Simulation summary

compound	space group	system	functional	remark	result
HfO2	Pca21	vacancy of O next to a vacancy of O, charge +1, spin 1/2, on the O site with 3 Hf at a mean 2.10 Å and the O site with 4 Hf at a mean 2.18 Å, about C1 symmetry, nucleus: Hf with 5 O at 2.03 to 2.22 Å, 3.85 Å from the atom with the most spin	DD-PBE0 on HSE06 geometries	the electron may be partly the host's own	Voronoi spin population of the atom 0.152 electrons
Si-I	-	Re_Si center, spin-polarized, total moment 2 μB at charge state +1 and 1 μB at charge state 0	HISS	-	generalised configuration coordinate offset ΔQ between the +1 and 0 charge states 0.63 amu^½ Å; maximum ionic displacement between the +1 and 0 charge states 0.04 angstrom
unpassivated germanium (100) in the p(2×2) tilted-dimer structure	-	Si atom (in ClH2Si; bonded to 2 H and Cl, and to Ge of the surface) of reacted SiH2Cl2 (split into ClH2Si (on Ge) and Cl (on Ge)), surface coverage 0.78 nm⁻²	HSE06 ΔSCF on r²SCAN+rVV10 geometries	its lab check passed, but had no case like this; other products may be lower	Si 2p3/2 core ionization energy (relative to the vacuum level of the surface with no adsorbate, calibrated using one experimental peak) 105.75 eV
Mn at the Σ7 (321)[-111] symmetric tilt grain boundary in fcc Ir	-	one solute atom per 0.83 nm²	RPBE	only its sign in r2SCAN was checked against measurements	Rice-Wang ΔW_sep per solute, most favorable free-surface site on either side of the fracture (< 0 embrittling) -0.58 eV
Sc(C2H5)Cl2(ads) on Al3Sc(111) with Al/Sc termination	-	-	r²SCAN+rVV10//rev-vdW-DF2	the same calculation in rev-vdW-DF2 missed its lab check	formation energy referenced to solid Sc and gas-phase CH4, HCl and H2 -4.21 eV
H atom adsorbed on Ru(0001) at a C2H5 precoverage of 5.9 nm⁻²	-	simulation cell of 1.02 nm² in the surface plane	RPBE//rev-vdW-DF2	the same calculation in rev-vdW-DF2 missed its lab check on clean surfaces	ΔE_form, H2(g) reference -0.46 eV; shift in adsorption energy vs. the clean surface (positive if weaker) 0.01 eV
MFM capacitor at V = 0 (film: Pca21 ZrO2 (001), both electrodes: Mo (110))	-	ferroelectric thickness 6 cation layers, mismatch strain applied to the bcc Mo metal, abrupt junctions, one domain, P referred to centrosymmetric cubic fluorite	TASK on r²SCAN+rVV10 geometries	the same calculation in r2SCAN+rVV10 missed its lab check; the film is so thin that its interfaces distort its middle; includes any change in the interface's bonding	electron barrier change ΔΦ_n upon polarization switching (away from the electrode minus toward it) 0.10 eV
the gas-phase dissociation Rh(NH2)(chd) → Rh(chd) + NH2	-	chd: 1,3-cyclohexadiene	B2GP-PLYP-D3(BJ)//ωB97X-D3(BJ)	not checked against measurements	bond dissociation energy at 0 K 3.78 eV